Calculated properties

orthorhombic Fe3Ge [Pmmn] / r²SCAN / magnetic moment 2.0 μB/atom [experiment: Fe3Ge (Ni3Sn type, P63/mmc): saturation moment per atom = 1.43 μB]
BaZrSnO5 [Cm] / r²SCAN / formation energy -2.8 eV/atom
rhombohedral Mn3Pd [R-3m], (02-21)-oriented surface / r²SCAN / surface energy 1.6 J/m2
triclinic Zn7Be5Si6O24 [P1] / HSE06 / magnetic moment 0.0 μB/atom
kappa-Al2O3 / diffusion Monte Carlo on cohesion (with LDA's fixed nodes) / cohesive energy by diffusion Monte Carlo 6.46 eV per atom [experiment: Al2O3 (phase not stated): cohesive energy = 6.386 eV per atom (heats of formation)]
rhombohedral SiI3 [R-3] / diffusion Monte Carlo on cohesion (with LDA's fixed nodes) / cohesive energy by diffusion Monte Carlo 2.61 eV per atom
monoclinic Bi2IrVTe6 [P21] / r2SCAN+rVV10 / largest atomic moment 2.07 μB / magnetisation 0.00 T / lead of parallel spins over the best other order -2 meV per magnetic atom
Zr2SiSe6 [P-1] / r2SCAN+rVV10 / volume 26 Å³/atom
hexagonal ordered Sc0.25In0.75N [P63mc], (10-10)-oriented surface / r²SCAN / ionization potential 5.3 eV
orthorhombic TaFe3 [Cmcm], spin-unpolarized / r²SCAN / volume 12 Å³/atom
rhombohedral MgTi(BO3)2 [R-3] / HSE06 / calculated band gap 4.7 eV
rhombohedral KBa2SrCrTiRu2O12 [R3m] / r²SCAN / volume 13 Å³/atom
zeolite Li-ABW (LiAlSiO4·H2O) / r2SCAN+rVV10 / magnetic moment 0.0 μB/atom
Cs3HSe2O8 phase III / HSE06 / calculated least direct gap 6.09 eV
trigonal VTe2 [P-3m1] / r2SCAN+D4 / bulk modulus 33 GPa
rhombohedral Nb4S5 [R3m] / r2SCAN+rVV10 / bulk modulus 91 GPa